{"compound": "Cs2YPuS4", "space_group": "P2/m", "method": "r2SCAN+rVV10", "n(S 3p) per atom summed over filled states": 4.9, "DOS-weighted average of E − E_VBM over occupied S 3p states [eV]": -2.82}
{"compound": "Sr2Pt2Cd", "space_group": "Immm", "method": "r2SCAN", "n(Pt 5d) per atom summed over filled states": 9.4, "mean energy of the filled platinum 5d states measured from the Fermi level [eV]": -2.94, "n(Cd 4d) per atom summed over filled states": 10, "mean energy of the filled cadmium 4d states measured from the Fermi level [eV]": -9.15}
{"compound": "Rb2MnSeS2", "space_group": "C2/m", "method": "r2SCAN+rVV10", "n(Rb 4p) per atom summed over filled states": 6.0, "DOS-weighted average of E − E_VBM over occupied Rb 4p states [eV]": -10.60, "n(Mn 3d) per atom summed over filled states": 5.5, "DOS-weighted average of E − E_VBM over occupied Mn 3d states [eV]": -2.82, "n(Se 4p) per atom summed over filled states": 4.8, "DOS-weighted average of E − E_VBM over occupied Se 4p states [eV]": -1.59}
{"compound": "Mn2GaN", "space_group": "P63/mmc", "method": "r2SCAN", "n(Mn 3d) per atom summed over filled states": 5.5, "mean energy of the filled manganese 3d states measured from the Fermi level [eV]": -3.23, "n(Ga 4s) per atom summed over filled states": 1.2, "mean energy of the filled gallium 4s states measured from the Fermi level [eV]": -6.77, "n(Ga 4p) per atom summed over filled states": 2.4, "mean energy of the filled gallium 4p states measured from the Fermi level [eV]": -3.90}
{"compound": "TaPt5Cu2", "space_group": "I4/mmm", "method": "r2SCAN", "n(Ta 5d) per atom summed over filled states": 3.7, "mean energy of the filled tantalum 5d states measured from the Fermi level [eV]": -4.10, "n(Pt 5d) per atom summed over filled states": 9.0, "mean energy of the filled platinum 5d states measured from the Fermi level [eV]": -3.77, "n(Cu 3d) per atom summed over filled states": 9.7, "mean energy of the filled copper 3d states measured from the Fermi level [eV]": -2.47}
{"compound": "K3VSi2O7", "space_group": "Cmcm", "method": "r2SCAN+U", "n(O 2p) per atom summed over filled states": 5.2, "DOS-weighted average of E − E_VBM over occupied O 2p states [eV]": -3.81}
{"compound": "Hf5Ru6Ga", "space_group": "Immm", "method": "r2SCAN", "n(Hf 5d) per atom summed over filled states": 2.8, "mean energy of the filled hafnium 5d states measured from the Fermi level [eV]": -2.75, "n(Ru 4d) per atom summed over filled states": 7.4, "mean energy of the filled ruthenium 4d states measured from the Fermi level [eV]": -2.40, "n(Ga 4s) per atom summed over filled states": 1.1, "mean energy of the filled gallium 4s states measured from the Fermi level [eV]": -7.12}
{"compound": "FeNi5As", "space_group": "P4/mmm", "method": "r2SCAN", "n(As 4p) per atom summed over filled states": 3.9, "mean energy of the filled arsenic 4p states measured from the Fermi level [eV]": -5.20}